Q: What does r²SCAN+D3(BJ) give for Tl2Ga2Se3Te (R3m)?
A: The atomic volume is 29.1 Å3/atom.

Q: What does DFT (PBEsol) give for monoclinic Lu5Y3O4 (#5)?
A: The lowest optical-branch frequency at the BZ center (negative for an imaginary mode) is 47.90 1/cm.

Task: estimate the hybrid DFT (HSE06) result for Ti2Si (P4/nmm) (remark: doubtful: it includes the strain energy of another functional's geometry).
Answer: relative total energy (P-62m phase taken as zero) 86.11 meV/atom

Task: estimate the r²SCAN+rVV10 result for monoclinic GaInAlBAs4 (#6).
Answer: atomic volume 21.4 Å3/atom

Task: estimate the DFT (PBEsol) result for orthorhombic PbTiZrN2 (#63) (remark: without LO-TO splitting).
Answer: highest optical phonon frequency at Γ 809 1/cm

Q: What does DFT-LDA give for orthorhombic SnCs2BrI3 (#71) (remark: doubtful: it includes the strain energy of another functional's geometry)?
A: The formation energy per atom is -1.46 eV per atom.

Task: estimate the DFT (PBEsol) result for rhombohedral Al5P2As2Bi (#160) (biaxial ε∥ = -0.5%, (0001) plane).
Answer: lowest optical-branch frequency at the BZ center (negative for an imaginary mode) 32.24 1/cm

Task: estimate the DFT (PBEsol) result for trigonal Hf3CN2 (#164).
Answer: average DOS within approximately ±0.2 eV of the Fermi level 0.270 states/eV per atom, single-crystal elastic constant C12 140.5 GPa, single-crystal elastic constant C13 162.9 GPa, single-crystal elastic constant C44 206.5 GPa, Drude plasma energy ħω_p averaged over directions 7.632 eV and Drude plasma frequency for light polarized in the basal plane 7.665 eV

Q: What does hybrid DFT (HSE06) give for orthorhombic MoZr3Si2Ge2 (#25)?
A: The formation energy per atom is -0.44 eV per atom.

Task: estimate the DFT (r2SCAN) result for trigonal PtRh2Mo3 (#156).
Answer: crystallographic density Dx 12.75 g/cc, mean nearest-neighbour distance 2.713 Å, unit-cell parameter a 2.747 Å, lattice parameter c 13.73 Å and average distance from the Mo site to its 12 nearest neighbors 2.772 Å

Q: What does DFT (r2SCAN) give for rhombohedral PtBaF6 (#166) (remark: without LO-TO splitting)?
A: The highest optical phonon frequency at Γ is 606 1/cm.

Q: What does DFT (r2SCAN) give for Hf2MoSi6 (C222)?
A: The atomic volume is 15.0 Å3/atom.

Q: What does MACE-MPA-0 (machine-learned potential) give for rhombohedral ZnMg4S4Se (#160)?
A: The atomic volume is 23.4 Å3/atom.

Task: estimate the MACE-MPA-0 (machine-learned potential) result for rhombohedral CaAg2GeCl6 (#146).
Answer: lowest optical-branch frequency at the BZ center (negative for an imaginary mode) 26.04 1/cm

Q: What does PET-MAD-S 1.6 (machine-learned potential) give for Nb2SeS3 (Cm) (remark: doubtful: it includes the strain energy of another functional's geometry)?
A: The ΔH_mix relative to NbSe2 (R3m) and NbS2 (R3m) is -2.312 meV/atom.

Task: estimate the DFT (r2SCAN) result for orthorhombic Sn3PbTe2Se2 (#65) (remark: doubtful: the cell and its end members may not have kept one structure).
Answer: ΔH_mix relative to PbSn3Te4 (Cmmm) and PbSn3Se4 (Cmmm) 41.51 meV/atom